rhombohedral SnPb<sub>2</sub>Br<sub>6</sub> (R-3m), P = 1 GPa by r2SCAN+rVV10 => change in volume -4.908 %
tetragonal ZnAu<sub>2</sub>GeTe<sub>4</sub> (I-4) by SCAN+rVV10 => formation energy -0.15 eV per atom
rhombohedral ZnIr<sub>2</sub>Ba<sub>2</sub> (R-3m) by HSEsol => calculated band gap 0.00 eV
WPtNi2 (I-4m2) by PET-OMat-S (machine-learned potential) => volume 13.1 Å³ per atom